Calculated properties

DFT (LDA) predicts that monoclinic MgY₂Zn₄ in No. 12 (remark: doubtful: it includes the strain energy of another functional's geometry) has a formation energy from the elements of -0.3 eV/atom.